Simulation summary

With DFT (PBEsol), we obtain for hexagonal chromium ruthenium phosphide CrRuP (#189) a shear modulus of 113 GPa and a Young's modulus of 290 GPa.

With r2SCAN meta-GGA, we obtain for tetragonal rubidium magnesium cadmium fluoride Rb2MgCdF6 (#123) a shear modulus of 36 GPa and a Young's modulus of 92 GPa.

With r2SCAN meta-GGA, we obtain for SrPbSiO5 (C2/c) a volume of 13.7 Å³/atom.

With r2SCAN meta-GGA, we obtain for triclinic Y23Ir20 intermetallic (#2) a magnetic moment of 0.00 μB/atom.

Calculations on BaAg2GeS4 (I-42m) with HSE06 with spin-orbit coupling yield a calculated band gap of 1.64 eV. In the lab, it shows a band gap of 2.12 eV (tetragonal).

Calculations on orthorhombic thallium molybdenum rhenium oxide TlMoReO7 (#36) with r²SCAN+U+rVV10 yield a volume of 14.6 Å³/atom.

With r2SCAN meta-GGA, we obtain for orthorhombic manganese molybdate (#63) a largest atomic moment of 4.07 μB, a magnetisation of 0.00 T and a lead of parallel spins over the best other order of -21 meV per magnetic atom.

Calculations on Zr2GeO6 (P321) with r2SCAN meta-GGA yield a magnetic moment of 0.00 μB/atom.

With r2SCAN meta-GGA, we obtain for rhombohedral silver cadmium oxide Ag15Cd4O20 (#146) a volume of 13.4 Å³/atom.

With r2SCAN meta-GGA, we obtain for FeCo7 (Fm-3m) a shear modulus of 93 GPa and a Young's modulus of 243 GPa.

With r2SCAN meta-GGA, we obtain for the (10-12) surface of BaPtSb (P63/mmc) a surface energy of 0.63 J/m2.

Calculations on a dilute Cu solute in ReRuB3 (P63mc) with r2SCAN meta-GGA yield a heat of solution of Cu of 2.50 eV, a heat of solution of Cu at saturation of 2.50 eV, a change of volume by one atom of Cu of -0.5 Å³ and an excess of the heat at saturation over that from the element of 0.00 eV.

Calculations on Lu4Te5 (P-1) with r2SCAN meta-GGA yield a volume of 30.0 Å³/atom.

Calculations on the (100) surface of RbSc3O5 (C2/m) with r²SCAN+rVV10 yield a surface energy of 0.88 J/m2.

Calculations on hexagonal boron monoselenide (#190) with r²SCAN+rVV10 yield a magnetic moment of 0.00 μB/atom.

With DFT (PBEsol), we obtain for tetragonal hafnium zirconium iron silicide HfZrFe4Si2 (#123) a formation energy of -0.56 eV/atom.

Calculations on an oxygen interstitial (O(i)) in trigonal barium calcium vanadium oxide Ba8Ca2V6O25 (#143) with r2SCAN meta-GGA yield a binding energy of one added O atom of 0.99 eV, a volume that one added O atom takes up of -0.2 Å³ and a change of the cell's net moment with one O atom added of 0.00 μB.

With r²SCAN+rVV10, we obtain for cubic ordered Ga0.875Al0.125Sb (#216) a formation energy of -0.21 eV/atom.

With r2SCAN meta-GGA, we obtain for the (0001) facet of hexagonal Ni9Zn2Ga6Al intermetallic (#191) an adsorption energy of H by r2SCAN of -0.77 eV, an adsorption energy of CH3 by r2SCAN of 0.27 eV and an adsorption energy of H less that of CH3 by r2SCAN of -1.04 eV.

With r2SCAN meta-GGA, we obtain for ScTi2Mo2Ru2 (R-3m) a mean energy of a set of vacancies of 3.16 eV.

With HSE06 hybrid DFT, we obtain for Li3Ag2Al3Se6Br2 (I-43m) a calculated band gap of 3.29 eV.

With r2SCAN meta-GGA, we obtain for tetragonal KTi2As2O (#123) a calculated band gap of 0.00 eV.

Calculations on rhombohedral cesium radium oxide Cs2RaO2 (#166) with HSE06 hybrid DFT yield a calculated least direct gap of 2.77 eV.

Calculations on tetragonal barium beryllium telluride BaBeTe2 (#122) (start: HSE06) with G₀W₀@HSE06 with spin-orbit coupling yield a calculated band gap of 2.26 eV.